Simulation summary

* melt-quenched amorphous O-Ta (28.6 at.% Ta, balance O), C_i, site average: HSE06 hybrid DFT (remark: this method failed its lab check; a learned potential made the glass) E(3+/4+) - E_VBM 4.05 eV, E_CBM - E(3+/4+) 0.83 eV, E(2+/3+) - E_VBM 2.04 eV, E_CBM - E(2+/3+) 2.84 eV, E(1+/2+) - E_VBM 4.00 eV, E_CBM - E(1+/2+) 0.88 eV
* melt-quenched amorphous O-In-Ga-Zn (14.3 at.% In, 14.3 at.% Ga and 14.3 at.% Zn, balance O), Re_In, site average: r2SCAN meta-GGA (remark: the same calculation in HSE06 failed its lab check; a learned potential made the glass; only 2 of 6 sites gave a value) E(0/1+) - E_VBM 2.19 eV, E(0/2+) - E_VBM 2.16 eV
* melt-quenched amorphous O-Hf-Si (16.7 at.% Hf and 16.7 at.% Si, balance O), In_Si, site average: r2SCAN meta-GGA (remark: the same calculation in HSE06 failed its lab check; a learned potential made the glass) E(1−/0) - E_VBM 0.56 eV, E(2−/1−) - E_VBM 3.86 eV, E(3−/2−) - E_VBM 3.60 eV, E(3−/1−) - E_VBM 3.73 eV
* melt-quenched amorphous O-Zr (33.3 at.% Zr, balance O), Hf_Zr, site average: HSE06 hybrid DFT (remark: this method failed its lab check; a learned potential made the glass; the carrier often lies away from the defect) E(0/1+) - E_VBM 0.90 eV, E_CBM - E(0/1+) 4.31 eV, E(1−/0) - E_VBM 4.67 eV, E_CBM - E(1−/0) 0.54 eV
* melt-quenched amorphous O-La (40 at.% La, balance O), C_i, site average: HSE06 hybrid DFT (remark: this method failed its lab check; a learned potential made the glass) E(0/2+) - E_VBM 3.65 eV, E_CBM - E(0/2+) 1.14 eV, E(3−/1−) - E_VBM 3.47 eV, E_CBM - E(3−/1−) 1.32 eV, E(4−/2−) - E_VBM 3.60 eV, E_CBM - E(4−/2−) 1.19 eV
* melt-quenched amorphous O-Hf (33.3 at.% Hf, balance O), Ba_Hf, site average: r2SCAN meta-GGA (remark: the same calculation in HSE06 failed its lab check; a learned potential made the glass) E(1−/0) - E_VBM 1.80 eV, E(2−/1−) - E_VBM 0.81 eV, E(2−/0) - E_VBM 1.31 eV